L12 FePd3
functional: r²SCAN
shear modulus: 73 GPa
Young's modulus: 195 GPa

BaLaAgSe3 in Cmcm, orthorhombic
functional: r²SCAN
electronic permittivity by r2SCAN: 6.40